Simulation summary

formula, symmetry, method, result
cubic VTi3N, Pm-3m, r2SCAN, plasma frequency 3.19 eV; rms Fermi velocity 2.80 ×10⁵ m/s; resistivity times mean free path 13.8 ×10⁻¹⁶ Ω m²
orthorhombic CaNi2O5, Pmmn, r2SCAN+U shifted to the HSE06 gap, refractive index at long wavelengths 2.37; electronic permittivity 5.62; refractive index at 589 nm 2.71; birefringence at long wavelengths 0.794; birefringence at 589 nm 1.377; onset of direct absorption at 1 per μm 1.90 eV
tetragonal Sn2Nb5Ta, P-4m2, r2SCAN, states at Fermi level with spin-orbit coupling 1.16 per eV per atom
SrGd2O4, Pnma, r2SCAN, electron mass (along b) 0.68 m_e; electron mass (along c) 1.3 m_e; electron mass (along a) 1.6 m_e
orthorhombic Zn6LaCa5, Cmmm, r2SCAN, absorption of a small sphere in water (400 to 700 nm) 31 μm²/μm³; absorption of a small sphere in water (700 to 1350 nm) 7.0 μm²/μm³
tetragonal Pd14VTi, P4/mmm, r2SCAN, magnetisation 0.059 T; spin polarisation at Fermi level 14 %
tetragonal InNi9Ge2, P4/mmm, r2SCAN, volume 11.6 Å³/atom
cubic SnRhNiSc, F-43m, r2SCAN, "sizes of spin moments (with spin-orbit coupling, Ni) 0.31 μB"
orthorhombic NO2OsF6, Cmmm, r2SCAN+rVV10, nearest neighbours (N–O) 1.11 Å; nearest neighbours (Os–F) 1.88 Å
Zr3Ni2AuZn3, P-62m, r2SCAN, energy of formation -0.48 eV/atom
orthorhombic NiZr2N, Cmcm, r2SCAN, bulk modulus 183 GPa
RbK2CdBr5, I4/mcm, r2SCAN+rVV10, quadrupole coupling size (K) 2.36 MHz; highest NQR line (K) 1.19 MHz; field gradient Vzz (Cd) -3.78 ×10²¹ V/m²; field gradient's asymmetry (Cd) 0.00
monoclinic C7H8ClN3O4, Cc, r2SCAN+rVV10, energy of formation -0.33 eV/atom
hexagonal RuScSi, -, r2SCAN, mean Bader charge (Sc) 1.57 e; mean Bader charge (Ru) -0.99 e; mean Bader charge (Si) -0.59 e
monoclinic CeRb2O3, C2/m, r2SCAN, "electrons per atom (filled shells, O 2p) 4.9; band centre from the valence band top (filled shells, O 2p) -0.98 eV"
orthorhombic BiY4Se3, Cmmm, r2SCAN+rVV10, nearest neighbours (Y–Se) 2.83 Å; nearest neighbours (Y–Bi) 3.05 Å